Relaxed structures from a DFT study of the reaction Ru(cyclo[C(CHCH3)CHCHCHCH])* → Ru* + cyclo[C(CHCH3)CHCHCHCH]* on Ru/Si-terminated CsCl-type RuSi(110) precovered with 12.3 Si per nm²

They can include metastable forms and reference structures, such as a clean host or a free molecule. Learned potentials proposed many of the starting structures, and made any amorphous part.

A slab (Ru32Si44), relaxed in rev-vdW-DF2 with the first 32 atoms held:
76
Lattice="10.1525 0 0 -3.3842 9.5719 0 0 0 25" pbc="T T F"
Ru 0.846 1.196 6
Si 3.384 1.196 6
Ru 5.922 1.196 6
Si 8.46 1.196 6
Si 0 3.59 6
Ru 2.538 3.59 6
Si 5.076 3.59 6
Ru 7.614 3.59 6
Ru -0.846 5.982 6
Si 1.692 5.982 6
Ru 4.23 5.982 6
Si 6.768 5.982 6
Si -1.692 8.375 6
Ru 0.846 8.375 6
Si 3.384 8.375 6
Ru 5.922 8.375 6
Si 0 0 8.072
Ru 2.538 0 8.072
Si 5.076 0 8.072
Ru 7.614 0 8.072
Ru -0.846 2.393 8.072
Si 1.692 2.393 8.072
Ru 4.23 2.393 8.072
Si 6.768 2.393 8.072
Si -1.692 4.786 8.072
Ru 0.846 4.786 8.072
Si 3.384 4.786 8.072
Ru 5.922 4.786 8.072
Ru -2.538 7.179 8.072
Si 0 7.179 8.072
Ru 2.538 7.179 8.072
Si 5.076 7.179 8.072
Ru 0.866 1.206 10.116
Ru 5.917 1.197 10.134
Si 8.425 1.167 10.136
Ru 7.592 3.61 10.113
Si -1.665 8.402 10.145
Ru 0.851 8.362 10.136
Ru 5.932 8.374 10.118
Si 3.403 1.231 10.159
Si -0.016 3.559 10.155
Ru 2.567 3.595 10.164
Si 5.103 3.615 10.198
Si 1.669 5.946 10.178
Ru -0.861 5.989 10.155
Ru 4.231 5.989 10.164
Si 6.786 6.006 10.157
Si 3.353 8.331 10.168
Si -0.008 0.039 12.145
Ru 9.196 2.286 12.117
Si 5.082 0.014 12.173
Ru 2.599 0.073 12.188
Si 1.723 2.37 12.221
Si 6.787 2.407 12.233
Ru 0.749 4.66 12.204
Si 8.469 4.662 12.222
Si 3.381 4.779 12.241
Ru 6.035 4.943 12.245
Si -0.015 7.169 12.23
Si 5.095 7.192 12.198
Ru -2.498 7.337 12.248
Ru 4.187 9.468 12.185
Ru 4.344 2.457 12.26
Ru 2.447 7.085 12.262
Si 7.573 5.945 14.261
Si -2.287 8.879 14.251
Si 9.634 1.269 14.353
Si 3.69 7.629 14.383
Si 4.996 1.544 14.547
Si 1.104 3.24 14.485
Si 3.706 3.577 14.537
Si -0.157 5.256 14.474
Si 5.177 5.605 14.503
Si 1.291 7.171 14.541
Si 0.086 9.24 14.474
Si 7.315 0.47 14.565
